First-principles data

r²SCAN predicts that Cu substituting for Pt (next to 4 Pd and 8 Pt) in MoPt6Pd in P4/mmm (1 in 24) has a density of states within about 0.4 eV of the Fermi level of 0.944 states/eV per atom. PET-OMat-S (machine-learned potential) predicts that zeta-V₄C₃ has a formation energy of -0.52 eV per atom. r²SCAN predicts that the (100) surface of monoclinic silver nickel oxide (AgNiO₂) in C2/m (5.2 Å thick film) (remark: doubtful: the cells may be in different spin or electronic states, so their differences needn't come from the stated change) has a surface energy of 0.10 J/m². PBEsol+SOC predicts that a slab model of the (112̄0) surface of lanthanum iridium arsenide (LaIrAs₂) (around 10 Å in thickness, indices relative to the ordered structure's axes) has a density of states within about 0.2 eV of the Fermi level of 0.479 states/eV per atom. MS-B86bl predicts that orthorhombic ordered CdS₀.₆Te₀.₄ in Imm2 has a hole mass (harmonic mean over directions) of 0.437 m_e. r²SCAN-L predicts that tetragonal yttrium scandium niobium germanide (YScNb₂Ge₂) in P4mm has a density of states within about 0.4 eV of the Fermi level of 0.781 states/eV per atom. r²SCAN gives tetragonal ordered Sc₃In₀.₂₅Al₀.₇₅ in P4/mmm a density of states within about 0.4 eV of the Fermi level of 1.312 states/eV per atom. r²SCAN predicts that neutral antisite As on the P sublattice (site 2 of 2) in monoclinic La₆As₂P₃S in C2/m (simulation box of 36 atoms) has a mean outward shift of the defect site's first shell of neighbours of 0.031 Å and a largest shift of a host atom of 0.037 Å. MS-PBEl gives a neutral Pt vacancy (12-fold site) in Pt5InGe in P4/mmm (28-atom cell) a density of states within about 0.4 eV of the Fermi level of 0.419 states/eV per atom. HSE06 predicts that a slab model of the (112̄0) surface of Rb₃HCl₂ (~9 Å thick ({110} of the parent cubic lattice), outermost Rb replaced by Tl) has an ionization energy of 4.69 eV. HSE06 gives trigonal cadmium mercury zinc sulfide (Cd₄HgZnS₆) in P3m1 a calculated widest gap near the Fermi level of 1.685 eV and a calculated gap between filled and empty levels of 1.685 eV. PBEsol predicts that the (010) surface of monoclinic strontium manganese fluoride (SrMn₂F₆) in C2/m (8.1 Å thick film) (remark: not the ground state) has a largest spin moment on one atom of 4.304 μB. PET-OMat-S (machine-learned potential) predicts that Sc2Co7NiAl2 in Pm (far pair) has an interaction energy of the pair (negative for attraction) of -0.020 eV. PBEsol gives orthorhombic Ru₂CuAl₃ intermetallic in Cmmm a formation energy of -0.60 eV per atom. PBEsol gives a neutral C monovacancy (next to 3 Hf and 3 Ta) in monoclinic hafnium tantalum niobium carbide (Hf₃Ta₄NbC₈) in P2/m (simulation box of 32 atoms) a density of states within about 0.4 eV of the Fermi level of 0.305 states/eV per atom. HSE06 gives Ni-site Nb in trigonal Ni₂In₃ intermetallic in P3̄m1 (sublattice concentration 1/12) a density of states within about 0.4 eV of the Fermi level of 0.308 states/eV per atom. EV93 predicts that monoclinic FeCo₃Pt intermetallic in P2₁/m has a magnetic moment of 1.67 μB per atom. HSE06 predicts that the (010) surface of orthorhombic CaPtAl intermetallic in Pbcm (11.3 Å thick film) (remark: doubtful: it includes the strain energy of another functional's geometry) has a surface energy of 1.35 J/m². HSE06 gives Zr3Ti3CoS2 in P-62m a bulk modulus of 154 GPa. PBEsol predicts that Sb substituting for Ca in a sheet of CaFAt (1 in 8) (remark: doubtful) has an ionization energy of 4.48 eV. PBEsol gives monoclinic hafnium tantalum platinum silicide (HfTa₃Pt₄Si₄) in Pm a calculated band gap of 0.00 eV. HSE06+D3 gives a freestanding sheet of monoclinic ordered Hf₀.₅Ti₀.₅S₀.₅Se₁.₅ in C2/m (thickness 1 layer) a calculated band gap of 0.64 eV. r²SCAN predicts that N-site O (site 3 of 5) in triclinic Hf₃Nb₄C₂N₅ in P1 (sublattice concentration 1/10) has a substitution energy of -1.60 eV. TASK gives GdInO3 in Pnma a largest spin moment on one atom of 6.752 μB. PBEsol gives tetragonal Ta₃Nb₄ intermetallic in I4/mmm a formation energy of 0.00 eV per atom. r²SCAN+D3(BJ) gives the (100) surface of Ga2AsSb in P21 (11.4 Å film) a density of states within about 0.2 eV of the Fermi level of 0.210 states/eV per atom. MACE-MPA-0 (machine-learned potential) predicts that monoclinic CsAgTeS₃ in P2₁/c has a lowest optical phonon at the zone centre (negative if imaginary) of 22.01 cm⁻¹. r²SCAN predicts that monoclinic Li₂GeSO₂ in Cc has an electron effective mass of 0.43 electron masses. r²SCAN gives a slab model of the (101̄0) surface of Mg₅Cu intermetallic (film thickness ca. 9 Å, Miller–Bravais indices {11-20} in the hexagonal parent, Zn substitution at the outermost Mg positions) (remark: doubtful) a density of states within about 0.2 eV of the Fermi level of 0.389 states/eV per atom. r²SCAN predicts that the (001) surface of tetragonal CrAl₂ intermetallic in I4₁/amd (17.3 Å thick film) has a surface energy of 1.45 J/m². WC predicts that Hg substituting for In (site 2 of 2) in NaScIn2Cl6 in R3 (1 in 8) has a net spin moment of the cell of 1 μB and a largest spin moment on one atom of 0.345 μB. PBEsol predicts that the (010) surface of orthorhombic ErPt intermetallic in Pnma (4.4 Å thick film) has a mean distance to the nearest neighbour of 2.762 Å, a distance between the film's outermost nuclei of 2.146 Å and a shortest distance between two atoms of 2.762 Å.